{"compound": "Zr₂Ni₂Si₃", "space_group": "#63", "method": "r2SCAN", "density [g/cm^3]": 6.22, "formation energy ΔEcp relative to the most competing phases [meV/atom]": 47, "cohesive energy of the solid [eV per atom]": 5.78, "total DOS at the Fermi energy [per eV per atom]": 0.36}